Simulation summary

WMoS2Se2 (No. 8), 2D slab, 2-layer-thick film
functional: vdW-DF
remark: doubtful
electron effective mass: 0.84 m₀